DFT results

## amorphous In-Ga-O with In:Ga = 2:1, O atom (bonded to 2 In and 1 Ga; 2.84 Å from the defect) at interstitial H (charge -1; as a hydroxyl; nearest metals In at 2.5 Å, In at 2.7 Å, In at 2.7 Å, In at 2.7 Å and In at 2.8 Å)
r²SCAN results
remark: such values missed their lab check; a learned potential made the glass; metals trap two of the electrons, and in HSE06 such forms are almost never as stable as charge +1; includes a lasting rearrangement of the glass
quadrupole coupling C_Q of ¹⁷O: 4.94 MHz
field-gradient asymmetry η: 0.50